Calculated properties

Within r²SCAN+rVV10 with HSE06 band edges, a Zn antisite on the Sb site (Zn<sub>Sb</sub>) in SrZn<sub>2</sub>Sb<sub>2</sub> (P-3m1) (at the chemical potential limit most favorable to the defect) is found to have a formation energy with Fermi level at valence band top (charge +1) of 1.93 eV, a formation energy with Fermi level at valence band top (charge 0) of 2.04 eV, a formation energy with Fermi level at valence band top (charge -1) of 2.24 eV and a formation energy with Fermi level at valence band top (charge -2) of 2.81 eV.
Within r²SCAN with HSE06 band edges, Tm incorporated on the Ca sublattice (Tm<sub>Ca</sub>) in Ca<sub>4</sub>Ta<sub>2</sub>O<sub>9</sub> (P2<sub>1</sub>/c) (Wyck. 2d, x/a = 0.5, y/b = 0, z/c = 0.5) (remark: further charges may be stable) is found to have an emission width at 300 K (hole capture at charge 0) of 0.62 eV.
Cl incorporated on the O sublattice (Cl<sub>O</sub>) in AsO<sub>2</sub> (Pnma) (4c site (0.25, 0.25, 0.06), most favorable growth conditions for this defect) was studied in r²SCAN+rVV10 with HSE06 band edges, where its formation energy with Fermi level at valence band top (charge +1) equals -0.76 eV, its formation energy with Fermi level at valence band top (charge 0) equals 3.10 eV and its formation energy with Fermi level at valence band top (charge -1) equals 5.42 eV.
Li incorporated on the Hg sublattice (Li<sub>Hg</sub>) in ordered Hg<sub>0.25</sub>Cd<sub>0.75</sub>Se (P-43m) (at the chemical potential limit most favorable to the defect) was studied in r²SCAN+rVV10 with HSE06 band edges, where its formation energy with Fermi level at valence band top (charge +1) equals 1.27 eV, its formation energy with Fermi level at valence band top (charge 0) equals 0.89 eV and its formation energy with Fermi level at valence band top (charge -1) equals 0.94 eV.